1. Sc12ZrIn3 [P4/mmm]: DFT (PBEsol) density of states within about 0.4 eV of the Fermi level 1.371 states/eV per atom
2. Ta5Rh [P4/mmm], Mn substitutional on Ta (site 2 of 3), 1 in 20: AM05 density of states within about 0.4 eV of the Fermi level 0.887 states/eV per atom, spin polarisation near the Fermi level 5.98 %, net spin moment of the cell 3.435 μB, largest spin moment on one atom 3.147 μB
3. Mg14NiSn [P-6m2], neutral Mg monovacancy (next to 10 Mg and 2 Sn), 32-atom cell: DFT (PBEsol) density of states within about 0.4 eV of the Fermi level 0.408 states/eV per atom
4. Nb2Cr [I4/mmm], neutral H interstitial, 27-atom cell: DFT (PBEsol) density of states within about 0.4 eV of the Fermi level 0.990 states/eV per atom